Computed values

Crystal; Functional; Remark; Electron barrier [eV]; Hole barrier [eV]
Ag(111)/1L-TiS3 contact; r2SCAN+rVV10 with HSE06 band edges; this method failed a lab check: a barrier's change between two contacts, against spectra; 0.175; 0.940